Calculations on gamma-cuprous bromide with rSCAN yield a directionally averaged hole effective mass (harmonic mean) of 0.629 m0, a Voigt–Reuss–Hill shear modulus of 11.11 GPa, a Hill Young's modulus EH of 30.99 GPa, a stiffness matrix element C11 of 57.36 GPa and a stiffness matrix element C12 of 45.20 GPa. Measurements on it find a hole mass of 1.4 m_e (from emission band temperature shift, exciton-electron collision emission), a C11 of 43.5 GPa and a C12 of 34.9 GPa.

Calculations on a two-dimensional crystal of tungsten chromium oxide WCrO6 with PBEsol yield an average nearest-neighbour interatomic distance of 1.709 Å, a vertical distance between the top and bottom atoms of 6.063 Å, a lattice constant a of 3.568 Å, a b-axis length of 3.846 Å and a Cr-site bond length averaged over the 5 nearest neighbours of 1.830 Å.

Calculations on orthorhombic FeTeSe (#31) (uniaxial [010] strain of +1.5%) with B3LYP yield a calculated minimum direct band gap of 1.823 eV.

Calculations on hexagonal Mg-Co-Ga compound MgCo6Ga6 (#191) with PBE (remark: doubtful) yield a magnetization M of 0.27 μ_B/atom.

Calculations on orthorhombic ordered MoS0.5Se1.5 (#44) ((010) in-plane biaxial strain of +2%) with r2SCAN+D3(BJ) yield a distance from S to its farthest first-shell neighbor of 2.433 Å.

With r2SCAN, we obtain for SnGe4Te5 (Cm) (+1.2% biaxial strain in the (001) plane) a calculated bandgap energy of 0.56 eV.

With r2SCAN+SOC, we obtain for hexagonal barium copper selenide Ba2CuSe3 (#174) (remark: doubtful: the average over energy may be far from the value at the Fermi level itself, and can even change the other way) a density of states N(E) averaged over approximately EF ± 0.2 eV of 0.984 states/eV per atom.

Calculations on Mn2PdZn (P4/mmm) with LDA (VWN) (remark: not the ground state) yield a magnetization M of 1.91 μ_B/atom.

Calculations on tetragonal titanium molybdenum nitride TiMoN (#109) ((001) in-plane biaxial strain of -0.8%) with PBE yield a lattice constant a of 4.196 Å, a cell length c of 8.310 Å, a theoretical density of 7.166 g/cm³, an average nearest-neighbour interatomic distance of 2.052 Å, a minimum first-shell distance around Ti of 2.042 Å and a distance from Ti to its farthest first-shell neighbor of 2.098 Å.

Calculations on tetragonal ordered Sn0.5Ge0.5O (#129) with LDA yield a lowest zone-centre optic mode frequency (negative when imaginary) of 51.56 cm⁻¹.

Calculations on WGeSi (I4mm) with PW91 yield a density of states N(E) averaged over approximately EF ± 0.2 eV of 0.177 states/eV per atom and a Fermi velocity averaged over the Fermi surface of 4.739 10⁵ m/s.

With r2SCAN+D3(BJ), we obtain for monoclinic ordered InTe0.5Se0.5 (#8) (applied [001]–[010] shear of +1.12%) an average nearest-neighbour interatomic distance of 2.699 Å, a minimum first-shell distance around In of 2.651 Å and a distance from In to its farthest first-shell neighbor of 2.840 Å.